DFT-r2SCAN run on NaCaReC2 in Pnma finished: largest atomic moment = 0.14 μB, magnetisation = 0.00 T, size of the spin polarisation at Fermi level = 95 %